Calculated properties

vdW-DF gives LaAg2Au2In [Imm2] (remark: doubtful: it includes the strain energy of another functional's geometry) a ΔE_mix vs. F-43m LaAg₄In and F-43m LaAu₄In of -28.11 meV/atom.

r2SCAN+D3(BJ) gives Ag3 Au1 In1 La1 [R3m] (remark: doubtful: it includes the strain energy of another functional's geometry) a ΔE_mix vs. F-43m LaAg₄In and F-43m LaAu₄In of -24.75 meV/atom.